First-principles data

With HSE06 on r²SCAN geometries, we obtain for an H atom (of a hydroxyl; nearest O at 0.984 and 1.84 Å; its O has Zn at 1.97 Å (which has 4 O), Zn at 2.05 Å (4 O), In at 2.22 Å (5 O)) at an O vacancy holding two H (charge +2; as one H on metal and a hydroxyl; the missing O was bonded to 3 Ga; nearest metals Ga at 1.6 Å, Ga at 2.1 Å, Ga at 2.7 Å, Ga at 2.9 Å and In at 3.4 Å) in InGaZnO4 quenched into the amorphous state at 3 K ps⁻¹ (remark: such values missed their lab check, which had only other elements; a learned potential made the glass; includes a lasting rearrangement of the glass) a ²H C_Q of 0.241 MHz and an electric-field-gradient (EFG) asymmetry η of 0.01.